At the PBE0-D3(BJ)//ωB97X-D3(BJ) level, dissociative electron attachment to gas-phase Al(CF3)Cl forming CF3⁻ and AlCl (remark: not checked against measurements) shows a 0 K thermochemical limit for the reaction of -0.21 eV. At the HSE06 level, interstitial H atom in a symmetric W(110)/amorphous Al2O3/W(110) structure (1.1 Å from the outermost atomic plane of the electrode at interface 1, 8.8×10¹³ cm⁻²) (remark: one site in one model; unstable Bader basins) shows a number of electrons the electrode gains from the defect, from Bader analysis of -0.36 and a hydrogen Bader charge of -0.48 e. At the scalar-relativistic r²SCAN level, a single gas-phase pair of neutral O and K atoms (lowest electronic state identified) shows an E(next) − E(lowest) for the electron configurations found at R = 0.5 Å of 0.47 eV and an E(next) − E(lowest) for the electron configurations found at R = 1.8 Å of 0.99 eV. According to ωB97M-V/C-PCM//B3LYP-D4, the aqueous cleavage of the Si-O bond of Si(OH)3-OH by water (helped by H3PO4) (1 M etchant, 3 more waters treated explicitly, associative channel) (remark: this method missed its lab check; the change with temperature is unreliable) has a log10(k_Eyring/s⁻¹) per bond at 80 °C with 1 mol/L etchant of -2.9 and a log10(k_Eyring/s⁻¹) per bond at 160 °C with 1 mol/L etchant of -2.1. At the PBE0-D3(BJ) level, gaseous Ti(MeCp)(OMe)3 shows a dipole moment of 0.92 D, an orbital energy of the HOMO of -6.73 eV, a calculated energy difference between the LUMO and the HOMO of 6.04 eV, a zero-point correction of 623.2 kJ/mol, a S⦵(298 K) of 553 J/(mol K) and a harmonic frequency of the mode with the highest IR intensity of 1194 1/cm. According to ωB97M-V//ωB97X-D3(BJ), the gas-phase oxidative insertion of Rh(Me-amd)(CO)2 into HCl to form RhH(Me-amd)Cl(CO)2 (Me-amd: N,N'-dimethylacetamidinate) has an Eckart tunneling correction factor for the highest transition state at 100 °C of 1.4, an Eckart tunneling correction factor for the highest transition state at 200 °C of 1.2, an Eckart tunneling correction factor for the highest transition state at 300 °C of 1.1 and an Eckart tunneling correction factor for the highest transition state at 400 °C of 1.1. According to rev-vdW-DF2, the H-transfer step from adsorbed SiH2CH3 to the Mo(110) surface, SiH2CH3* → SiHCH3* + H* has a Si–H distance in the transition state, breaking bond of 1.91 angstrom, a ν_imag of the transition state (magnitude, slab frozen) of 242 1/cm, a transition-state net Bader charge of the adsorbate of -0.56 e and a zero-point vibrational energy correction to the forward reaction barrier of -0.05 eV. At the HSE06 ΔSCF on r²SCAN+rVV10 geometries level, a Hf atom (in C6H18HfN3; bonded to 3 N, and to 2 O of the surface) of the adsorbed product of the step O-H* + Hf(NMe2)4 → O-Hf(NMe2)3* + HNMe2 on (0001) face of wurtzite-structure ZnO after hydroxylation, carrying 5.6 OH bridges per nm² (surface coverage 0.92 nm⁻²) (remark: not checked against measurements; the slab has an unscreened polarization field; the product may have lower forms; less sure for a transition metal in a compound) shows a Hf 4f7/2 core-level binding energy shift relative to hafnium bonded to 4 nitrogen atoms in gas-phase tetrakis(dimethylamido)hafnium of -1.72 eV. According to B2GP-PLYP-D3(BJ)//ωB97X-D3(BJ), the gas-phase dissociation ScH2(OH) → ScH2 + OH (remark: not checked against measurements) has a 0 K bond dissociation energy of 5.68 eV. According to r²SCAN+rVV10//rev-vdW-DF2, CH3CH2C(ads) on RuAl(100) with Al termination (remark: the same calculation in rev-vdW-DF2 missed its lab check) has a ΔE_form (ref. CH4(g) and H2(g)) of 3.68 eV. At the transition-state theory on r²SCAN+rVV10 (no better than guessing on published processes) level, the initial uptake of MoCl5 after the inhibitor aniline (100 Pa; a full layer wherever it stays) on bare Mo(110) versus amorphous SiO2 with 4.1 F per nm² (precursor pressure at the surface 10 Pa) (remark: this method missed its lab check on sticking probabilities; first steps on ideal surfaces, not a film's selectivity; one patch of a glass that a learned potential made; the limits are for a further step that takes 1 s or no time; the slab has a lower form; this approach missed its lab check on selectivity) shows a lower limit of log10 of the uptake rate on Mo(110) over that on fluorinated SiO2 (250 °C) of 10.7, a lower limit of log10 of the uptake rate on Mo(110) over that on fluorinated SiO2 (400 °C) of 7.6, a lower limit of log10 of the uptake rate on Mo(110) over that on fluorinated SiO2 (550 °C) of 6.3, a upper limit of log10 of the uptake rate on Mo(110) over that on fluorinated SiO2 (250 °C) of 13.8, a upper limit of log10 of the uptake rate on Mo(110) over that on fluorinated SiO2 (400 °C) of 14.8 and a upper limit of log10 of the uptake rate on Mo(110) over that on fluorinated SiO2 (550 °C) of 15.4. According to PBEsol (partly with r²SCAN force constants) + T-matrix and Boltzmann transport, Sb replacing Ga in beta-gallia (space group No. 12) (octahedral Ga site, neutral charge state, defect concentration 1 × 10²⁰ cm⁻³) (remark: the same calculation in r2SCAN missed its lab check; the longest shear waves are probably too slow) has a defect contribution to the mean phonon scattering rate at 1 THz of 1.7 ns⁻¹. At the r²SCAN with HSE06 band edges level, the P interstitial in CuAu-ordered Ga0.5Al0.5As (ordered alloy) (remark: a lower state may be missing; a charge may not be stable) shows a (+1/0) level relative to the valence band maximum of 0.77 eV, a (+1/0) level's depth below the conduction band minimum of 1.07 eV, a (0/-1) level relative to the valence band maximum of 0.82 eV and a (0/-1) level's depth below the conduction band minimum of 1.02 eV. At the transition-state theory on HSE06-D3(BJ)//r²SCAN+rVV10 level, the etch step (*Si)2(*SiH)Si(NH2) + HF(g) → (*Si)2(*SiH)SiF + NH3(g) (HF replacing NH2) on (100) face of silicon in the 2×1 reconstruction, with each dimer passivated by one NH2 and one H and NH2 confined to one side of the row (in-plane cell area of 1.18 nm²) (remark: r2SCAN+rVV10 missed its lab check on barriers) shows a base-10 logarithm of the reaction rate in s⁻¹ per unoccupied site, starting from the gaseous reactant at 1 Torr and 250 °C of 3.7, a base-10 logarithm of the reaction rate in s⁻¹ per unoccupied site, starting from the gaseous reactant at 1 Torr and 600 °C of 3.0, a log₁₀ of the surface reaction rate constant k (s⁻¹) from the adsorbed state at 25 °C of 3.5, a log₁₀ of the surface reaction rate constant k (s⁻¹) from the adsorbed state at 250 °C of 7.3 and a log₁₀ of the surface reaction rate constant k (s⁻¹) from the adsorbed state at 600 °C of 9.4. According to RPBE + transition-state theory with r²SCAN vibrations, the Al vacancy on Al/Lu-terminated C15 Al2Lu(110) (unreconstructed, termination with the lowest surface energy) (remark: the same calculation in r2SCAN missed its lab check on pure metals' adatoms; its lowest form is Al vacancy plus Al on Lu's site plus Lu on Al's site; a lower path may exist; this ideal face wouldn't be stable in equilibrium) has a lg D_defect (D in cm²/s, 300 °C, ⊥ [-110]) of -19.4, a log10 of the surface mass-transport diffusivity δD (cm³/s) at 100 °C across [-110], stoichiometric crystal of -44.9, a log10 of the surface mass-transport diffusivity δD (cm³/s) at 300 °C across [-110], stoichiometric crystal of -31.9 and a log10 of the surface mass-transport diffusivity δD (cm³/s) at 400 °C across [-110], stoichiometric crystal of -28.3. According to r²SCAN with HSE06 band edges, Na replacing Zr in triclinic ordered Hf0.5Zr0.5O2 (space group No. 2) (atomically ordered alloy, each species in equilibrium with its pure elemental phase) (remark: an unsure finite-size correction; not checked against measurements) has an E_form (E_F at midgap) of 7.72 eV and a ground-state defect charge for E_F − E_V = E_g/2 of -3 e. At the HSE06 on r²SCAN+rVV10 geometries level, the polar Pca2₁ phase of ZrO2 with 6.25 cat.% Si (polar-phase (001) in-plane lattice, ε_∥ = +3%, this phase in its lowest-energy epitaxial orientation, single quasirandom Zr30Si2O64 supercell) (remark: not checked against measurements; the best-oriented polar phase is strongly distorted) shows a calculated electronic band gap (counting any defect levels) of 5.56 eV. At the PBEsol level, the solute Al on the (111) surface of cubic copper (space group No. 225) (unreconstructed stepped (557) surface with 12.4 Å wide terraces and close-packed A-type steps ({100}-type microfacets), one Al every 7.6 Å along the step direction) (remark: not checked against measurements) shows a step-edge binding energy E_b (most favourable terrace site to most favourable step site, positive for attraction to the step) of -0.07 eV, a change in step energy per unit length on moving Al from the terrace to the step of 9 meV/Å, a log₁₀(θ_step/θ_terrace) for the most favorable step and terrace sites in the dilute Boltzmann limit at 25 °C of -1.1, a log₁₀(θ_step/θ_terrace) for the most favorable step and terrace sites in the dilute Boltzmann limit at 200 °C of -0.7 and a log₁₀(θ_step/θ_terrace) for the most favorable step and terrace sites in the dilute Boltzmann limit at 400 °C of -0.5. At the transition-state theory on ωB97M-V//PBE0-D3(BJ) level, the gas-phase reaction Zr(OEt)4 + HF → ZrF(OEt)3 + EtOH (remark: not checked against measurements; the reactants first form a complex; the barrier from the reactants' complex may be much higher) shows a common logarithm of the pseudo-unimolecular rate constant in s⁻¹ at 300 °C with the co-reactant at 100 Pa of 6.4 and a common logarithm of the pseudo-unimolecular rate constant in s⁻¹ at 400 °C with the co-reactant at 100 Pa of 5.9. According to r²SCAN+rVV10, α-quartz SiO2(0001), 9.7 geminal silanols/nm², after 6.3 OH/nm² were exchanged for F (cell area 1.44 nm²) has a ΔV_vac relative to the unmodified surface, referenced to the bulk-like potential in the slab interior of 0.49 eV. According to LAK on r²SCAN geometries, Si (Fd-3m) with Ge on 1.85% of the Si sites (9.2×10²⁰ cm⁻³) (periodic array of neutral dopants, at the undoped r2SCAN lattice, no spin-orbit coupling) (remark: not checked against measurements) has a CB velocity ratio (doped/undoped, corrected for zone folding, at the E_F expected for 1 e⁻ per dopant) of 1, an unfolded conduction band (CB) weight at the Fermi level for an electron density equal to the dopant density of 100 %, a projection of the conduction band onto Ge atoms at the Fermi energy for one electron per dopant atom of 2.0 % and a replaced-atom character of the undoped conduction band at the energy corresponding to a filling of one electron per dopant of 1.9 %. According to RPBE//rev-vdW-DF2, *MoO2Br2 → *MoO2Br + *Br on t-MoSi2(112) (tetragonal phase, Si-terminated) has an E_TS − E_IS, with the adsorbed reactant as initial state of 0.11 eV and an apparent activation energy relative to the gas-phase reactant of -1.32 eV. At the ωB97X-D3(BJ) level, gaseous SOF4 (name: thionyl tetrafluoride) shows a S–O interatomic distance of 1.411 angstrom, a shortest central atom–ligand distance d(S–F) of 1.550 angstrom, a largest S–F separation between centre and ligand of 1.604 angstrom, a smallest F–S–F valence angle of 86 deg, a widest F–S–F angle of 164 deg and a smallest fluorine–sulfur–oxygen angle of 98 deg. According to HISS, a Si dangling bond (backed by three O) near the interface of SiO2 on Si(001) (model 3) (3.6 Å into the amorphous SiO2 from interface 2, total charge 0, reaction: Si• + HCl → Si-Cl + H) (remark: one path at one site in one model; the released atom ends up bonded, not free; not checked against measurements) has a forward barrier height of 0.44 eV. At the r²SCAN-D4//ωB97X-D3(BJ) (ωB97X-V for some structures) level, the product-side complex on the gas-phase ligand-exchange pathway from WOF4 + AlH3 to WH(O)F3 + AlH2F (spin multiplicity 1) (remark: not checked against measurements) shows an enthalpy relative to the separated reactants at 298 K of -156.1 kJ/mol. According to r²SCAN+rVV10, tetragonal (P42/nmc) ZrO2 with Y on 12.5% of the cation sites and F on 6.25% of the anion sites (stress-free, one quasi-random Zr28Y4O60F4 cell) (remark: the tetragonal cell is distorted, and is tetragonal only on average) has a mean Z* of Y of 4.00 e, a mean Z* of Zr of 5.36 e, a mean Z* of O of -2.66 e and a mean Z* of F of -1.57 e. At the PBEsol + Landauer transport level, L12 Al3Sc Σ5 (210)[001] STGB containing Zn substituted for Al (segregant areal density 0.89 nm^-2) (remark: the same calculation in r2SCAN missed its lab check on pure metals' clean boundaries; may not be converged) shows a ΔRA relative to the clean boundary of 0.12 fΩ m², a RA of 1.60 fΩ m², a mean reflection coefficient for electrons of 48.0 % and a ballistic Landauer conductance per unit area of 0.3008 ×10¹⁵ S/m². According to r2SCAN, interstitial O in amorphous In-Ga-O with an In/Ga atomic ratio of 2/1 (charge -2, as an oxide ion, with O bonded to Ga at 1.93 Å, In at 2.21 Å, In at 2.22 Å, In at 2.52 Å) (remark: a learned potential made the glass) has a highest harmonic wavenumber of the defect with the host atoms frozen of 546 1/cm and a q_Bader of that O of -1.32 e. At the HSE06 level, N_O in a-InGaZnO4 (O site originally coordinated by Ga (2.02 Å) and three In (2.11, 2.16 and 2.29 Å)) (remark: a learned potential made the glass; not checked against measurements, and a related check on crystals missed; a single hole may be bound too weakly; one site in one model; includes a lasting rearrangement of the glass) shows an effective correlation energy U of -0.42 eV. At the LAK level, cubic Ni2Zn3Ge (nickel zinc germanide) (space group No. 227) (crystal structure from r2SCAN) shows a Sharvin conductance per unit area through the (001) plane of 0.551 ×10¹⁵ S/m², a Sharvin conductance per unit area through the (110) plane of 0.558 ×10¹⁵ S/m² and a Sharvin conductance per unit area through the (111) plane of 0.554 ×10¹⁵ S/m². At the B2GP-PLYP-D3(BJ)//ωB97X-D3(BJ) level, the gas-phase dissociative ionization e⁻ + PO(OMe)2 → PO(OMe)⁺ + OCH3 + 2 e⁻ (remark: not checked against measurements) shows a 0 K thermochemical limit for the reaction of 12.28 eV. According to r²SCAN on r²SCAN+rVV10 geometries, a free-standing (110) slab of monoclinic (P21/c) HfO2 with 8 cation layers (after adsorption of 1 NH3 per 38 Å² on each of the two surfaces) (remark: not checked against measurements) has an E_surf (mean of both faces, relative to the crystal and free NH3 at 0 K) of 1.03 J/m², an excess energy over the bulk monoclinic (P21/c) polymorph and free NH3 molecules at 0 K of 303.1 meV per cation and an energy of adsorption on the initially bare film, per NH3 (negative when energetically favoured) of -1.505 eV.